First-principles data

Crystal & System & Method & Remark & Energy difference from the wurtzite film, E − E$_{film}$(wurtzite) [meV per formula unit] \\
\hline
layered hexagonal (held flat) GaN with Lu on 8.33% of the cation sites & clamped to the wurtzite phase's (0001) plane at -2% biaxial strain, one quasi-random Ga44Lu4N48 cell & HSE06 on r2SCAN+rVV10 geometries & not checked against measurements & 595.9 \\